Simulation summary

Task: estimate the SCAN result for HgMnSe<sub>2</sub> [R3m, no. 160].
Answer: total magnetic moment per atom 1.25 μB/atom

Task: estimate the r2SCAN result for Ca<sub>4</sub>V<sub>2</sub>O<sub>7</sub> [Cmce, no. 64].
Answer: total magnetic moment per atom 0.00 μB/atom

Task: estimate the vdW-DF result for Hf<sub>2</sub>ZrVO<sub>8</sub> [Cmmm, no. 65] ((001) plane strained biaxially by -2.4%).
Answer: total magnetic moment per atom 0.08 μB/atom

Task: estimate the PBE+U result for GdMnIn<sub>4</sub> [Cmcm, no. 63].
Answer: total magnetic moment per atom 0.69 μB/atom

Task: estimate the r²SCAN+D3(BJ) result for Nd2O2Se [P-3m1].
Answer: total magnetic moment per atom 1.20 μB/atom

Task: estimate the PW91 result for Ni<sub>6</sub>MnO<sub>8</sub> [R-3m, no. 166].
Answer: total magnetic moment per atom 0.20 μB/atom

Task: estimate the PBE+U result for MnZnOTe [P3m1, no. 156] ((0001) plane strained biaxially by +2%).
Answer: total magnetic moment per atom 1.25 μB/atom

Q: What does r²SCAN+rVV10 give for MnFeNi<sub>6</sub> [Cmmm, no. 65]?
A: The total magnetic moment per atom is 1.35 μB/atom.

Q: What does PBE give for Eu2ZnSe3 [I4/mmm]?
A: The total magnetic moment per atom is 2.25 μB/atom.

Q: What does PBEsol give for CsCl-type HgMn [Pm-3m] (+1% uniaxial strain along [001], other dimensions held)?
A: The total magnetic moment per atom is 0.00 μB/atom.

Task: estimate the PBE result for FeCo<sub>7</sub> [P4/mmm, no. 123].
Answer: total magnetic moment per atom 1.76 μB/atom

Q: What does LDA give for a 2D sheet of chromium germanium telluride (+2.4% equibiaxial in-plane strain)?
A: The total magnetic moment per atom is 0.60 μB/atom.

Q: What does PBE give for Bi<sub>2</sub>FeAlO<sub>6</sub> [P4/mmm, no. 123] (remark: doubtful)?
A: The total magnetic moment per atom is 0.24 μB/atom.

Task: estimate the LDA+U result for V2O2Te [I41md].
Answer: total magnetic moment per atom 0.79 μB/atom

Q: What does PBEsol give for Mn5FeSn2 [Amm2] (at 5 GPa)?
A: The total magnetic moment per atom is 1.19 μB/atom.

Task: estimate the PBEsol result for Fe<sub>3</sub>Co<sub>2</sub>Ni [Cmmm, no. 65].
Answer: total magnetic moment per atom 2.06 μB/atom